Computed values

reaction CH₂CHO* + O* → CH₂CO* + OH* on the Ru(0001) surface / harmonic transition-state theory on rev-vdW-DF2 (remark: this method missed its lab check on barriers) / log10 of the forward rate coefficient in s⁻¹ per surface site at 200 °C, for unit coverages of the reactants: -0.2 / log10 of the forward rate coefficient in s⁻¹ per surface site at 300 °C, for unit coverages of the reactants: 2.2 / log10 of the forward rate coefficient in s⁻¹ per surface site at 400 °C, for unit coverages of the reactants: 3.9 / log₁₀(k_−1/s⁻¹), reverse step, per site with θ = 1 for each reacting adsorbate, T = 300 °C: 5.2
*AlHCl → *AlCl + *H over Mo(110) / harmonic transition-state theory on rev-vdW-DF2 (remark: this method missed its lab check on barriers) / log10(kf/s⁻¹) at 200 °C: 11.6 / log10(kf/s⁻¹) at 300 °C: 11.9 / log10(kf/s⁻¹) at 400 °C: 12.1 / log₁₀(k_−1/s⁻¹), reverse step, per site with θ = 1 for each reacting adsorbate, T = 300 °C: 10.4